DFT results

formula & symmetry & system & method & remark & result \\
\hline
ZrCuSiP & P4/nmm & (100) surface, 7.1 Å film & GGA-PBEsol & - & work function 4.72 eV \\
MnRu$_2$Ta$_3$ & P4/mmm, #123 & - & r²SCAN-L & doubtful: it includes the strain energy of another functional's geometry & energy of formation -0.30 eV per atom \\
AuIn$_2$SbSn$_2$(11$\bar{2}$0) & R$\bar{3}$m, #166 & 10.8 Å slab & WC & - & work function 4.16 eV \\
β-gallium sesquioxide & C2/m, #12 & hafnium-for-gallium substitution (Hf$_{Ga}$) (6-fold site), 1/12 substitution & SOGGA11 & doubtful: it includes the strain energy of another functional's geometry & substitution energy -3.16 eV \\
AlAsGaSb & P$\bar{4}$m2, #115 & neutral gallium-site vacancy (V$_{Ga}$), 32-atom supercell, referenced to the pure elements & r²SCAN & - & defect formation energy 3.03 eV \\
Mo$_4$SSe$_2$Te$_5$ & Cm, #8 & neutral molybdenum-site vacancy (V$_{Mo}$) (site 1 of 4), 24-atom supercell, referenced to the pure elements & LDA & doubtful: it includes the strain energy of another functional's geometry & defect formation energy 3.35 eV \\
cubic magnesium fluorozirconate & - & - & HSE & - & calculated widest gap near the Fermi level 9.223 eV; calculated gap between filled and empty levels 9.223 eV \\
AuAg8 & I4/mmm & - & v2-sregTM & doubtful: the k-mesh, or the interpolation on it, may be too coarse & density of states within about 0.2 eV of the Fermi level 0.257 states/eV per atom \\